Computed values

formula & symmetry & system & functional & result & experimental value \\
\hline
Ba₂SrAg₆ & P6/mmm, hexagonal & Pb atom occupying an Ag lattice site, Pb doping level: 8.33% & r²SCAN & a 8.378 Å; cell parameter along the c axis 4.367 Å; avg. dopant–NN distance (3 neighbors) 2.856 Å; change in cell volume per atom 2.993 % & - \\
In4Ga4As3Sb5 & Cm & Se substituting for Sb (site 1 of 4), 10% Se & r²SCAN & a 17.38 Å; b-axis length 8.736 Å; cell parameter along the c axis 6.199 Å; avg. dopant–NN distance (4 neighbors) 2.700 Å; change in cell volume per atom -0.198 % & - \\
Pd5Cu3 & Cmmm & - & r²SCAN & a 7.403 Å; b-axis length 7.732 Å; cell parameter along the c axis 3.837 Å & - \\
La3BiO & R-3m & F substituting for O, 1 in 7 & r²SCAN & a 7.186 Å; cell parameter along the c axis 8.791 Å; avg. dopant–NN distance (6 neighbors) 2.605 Å; change in cell volume per atom 0.489 % & - \\
Ba₂AuSb & P4/mmm, tetragonal & Ca atom occupying a Ba lattice site, 1 in every 16 substituted & r²SCAN & a 5.779 Å; cell parameter along the c axis 4.176 Å; avg. dopant–NN distance (8 neighbors) 3.379 Å; change in cell volume per atom -1.597 % & - \\
VPd₂Zn & P4/mmm, tetragonal & - & r²SCAN & a 2.745 Å; cell parameter along the c axis 7.379 Å; calculated density 9.828 g/cm³; mean distance to the closest neighbouring atom 2.672 Å; separation of the closest pair of atoms 2.667 Å & - \\
YZrBi & I4/mmm, tetragonal & - & r²SCAN & a 4.333 Å; cell parameter along the c axis 16.98 Å; calculated density 8.107 g/cm³; mean distance to the closest neighbouring atom 3.117 Å; mean separation ⟨d⟩ between bismuth and its 9 closest neighbors 3.153 Å & - \\
PtPd₈As₂ & P1̄, triclinic & - & r²SCAN & a 4.062 Å; b-axis length 6.418 Å; cell parameter along the c axis 7.360 Å & - \\
HfRh6SiP3 & P-6 & C substituting for P, 11.1% C & r²SCAN & a 6.930 Å; cell parameter along the c axis 3.674 Å; avg. dopant–NN distance (4 neighbors) 2.055 Å; change in cell volume per atom -1.119 % & - \\
In₂SnS & I4̄2d, tetragonal & - & r²SCAN & a 6.233 Å; cell parameter along the c axis 12.79 Å; calculated density 5.085 g/cm³; mean distance to the closest neighbouring atom 2.694 Å; separation of the closest pair of atoms 2.665 Å & - \\
Ga₂AlN₃ & Pm, monoclinic & In atom occupying an Al lattice site (site 2 of 2), 1 in every 8 substituted & r²SCAN & a 5.485 Å; b-axis length 3.170 Å; cell parameter along the c axis 7.760 Å; avg. dopant–NN distance (4 neighbors) 2.113 Å; change in cell volume per atom 1.723 % & - \\
Hf₅S₈ & R3̄m, rhombohedral & - & r²SCAN & a 7.167 Å; cell parameter along the c axis 17.75 Å & - \\
RbKSb₂S₄ & C2, monoclinic & - & GGA-PBEsol & a 8.872 Å; b-axis length 9.341 Å; cell parameter along the c axis 6.858 Å & - \\
Sr₂IrPtSn₄ & Amm2, orthorhombic & - & r²SCAN & a 7.700 Å; b-axis length 4.368 Å; cell parameter along the c axis 11.79 Å; calculated density 8.684 g/cm³; mean distance to the closest neighbouring atom 2.876 Å; mean separation ⟨d⟩ between strontium and its 13 closest neighbors 3.519 Å & - \\
InBiTe2 & R3m & Hg substituting for In, 1 in 7 & r²SCAN & a 4.437 Å; cell parameter along the c axis 24.61 Å; avg. dopant–NN distance (6 neighbors) 3.427 Å; change in cell volume per atom -1.911 % & - \\
Mg₂CdHgSe₄ & P3m1, trigonal & - & r²SCAN & a 4.292 Å; cell parameter along the c axis 13.92 Å & - \\
K₃ScCl₆ & R3̄, rhombohedral & Y atom occupying a Sc lattice site, 1 in every 4 substituted & HSE & a 7.760 Å; cell parameter along the c axis 18.27 Å; avg. dopant–NN distance (6 neighbors) 2.634 Å; change in cell volume per atom 1.854 % & - \\
Rb₃LuF₆ & C2/m, monoclinic & - & HSE & a 11.40 Å; b-axis length 6.662 Å; cell parameter along the c axis 6.718 Å & - \\
HfTiSi & P31m, trigonal & - & r²SCAN & a 6.981 Å; cell parameter along the c axis 3.648 Å & - \\
V2Rh9Al & P4/mmm & - & r²SCAN & a 3.782 Å; cell parameter along the c axis 11.34 Å & - \\
Zn2SnO4 & Cmmm & - & HSE & a 5.726 Å; b-axis length 8.942 Å; cell parameter along the c axis 3.226 Å; calculated density 6.302 g/cm³; mean distance to the closest neighbouring atom 1.965 Å; separation of the closest pair of atoms 1.910 Å & Zn2SnO4 (spinel, Fd-3m): density 6.393 g/cm³ (X-ray density) \\
Fe₅Co₆Al & C2/m, monoclinic & - & r²SCAN & a 6.954 Å; b-axis length 12.05 Å; cell parameter along the c axis 4.014 Å; calculated density 7.970 g/cm³; mean distance to the closest neighbouring atom 2.445 Å; mean separation ⟨d⟩ between aluminum and its 14 closest neighbors 2.633 Å & - \\
HfPt9Zn2 & P4/mmm & Au substituting for Pt (site 3 of 4), 1 in 18 & r²SCAN & a 3.960 Å; cell parameter along the c axis 11.70 Å; avg. dopant–NN distance (12 neighbors) 2.790 Å; change in cell volume per atom 0.618 % & - \\
AgInSe₂ (silver indium diselenide) & R3̄m, rhombohedral & - & r²SCAN & a 3.965 Å; cell parameter along the c axis 19.89 Å & a = 3.947, c = 19.884 Å (α-NaFeO2 type, 300 K, high-pressure phase, metastable at 1 bar) \\
beta-barium orthotitanate & - & Ga atom occupying a Ti lattice site, 1 in every 4 substituted & HSE & a 6.145 Å; b-axis length 7.702 Å; cell parameter along the c axis 11.91 Å; avg. dopant–NN distance (4 neighbors) 1.855 Å; change in cell volume per atom 0.188 % & - \\
Y2CoAl & P4/mmm & Hg substituting for Al, 1 in 8 & GGA-PBEsol & a 3.393 Å; cell parameter along the c axis 7.167 Å; avg. dopant–NN distance (14 neighbors) 3.282 Å; change in cell volume per atom 0.608 % & - \\
HfTi₂GeO₈ & Immm, orthorhombic & - & r²SCAN & a 6.030 Å; b-axis length 6.477 Å; cell parameter along the c axis 6.557 Å & - \\
MgPt2Ga & I4/mmm & Cd substituting for Mg, 1 in 8 & r²SCAN & a 4.066 Å; cell parameter along the c axis 7.286 Å; avg. dopant–NN distance (12 neighbors) 2.819 Å; change in cell volume per atom 0.871 % & - \\
Ta2N & P-31m & Li substituting for Ta, 1 in 18 & r²SCAN & a 5.273 Å; cell parameter along the c axis 4.912 Å; avg. dopant–NN distance (3 neighbors) 2.154 Å; change in cell volume per atom -0.712 % & - \\
Na₃Ca₃AlAs₄ & P6₃mc, hexagonal & Se atom occupying an As lattice site (4-fold site), 1 in every 16 substituted & r²SCAN & a 9.417 Å; cell parameter along the c axis 7.157 Å; mean shortest interatomic distance from the doping site 2.649 Å; change in cell volume per atom 0.025 % & - \\
Ta₄AuC₃ & P6₃/mmc, hexagonal & In atom occupying an Au lattice site, In doping level: 25% & r²SCAN & a 3.141 Å; cell parameter along the c axis 24.39 Å; avg. dopant–NN distance (12 neighbors) 3.086 Å; change in cell volume per atom 0.735 % & - \\
AgCu₄Al₃ & P3m1, trigonal & Au atom occupying a Cu lattice site (next to 6 Al and 6 Cu), Au doping level: 25% & r²SCAN & a 2.827 Å; cell parameter along the c axis 16.95 Å; avg. dopant–NN distance (12 neighbors) 2.810 Å; change in cell volume per atom 6.555 % & - \\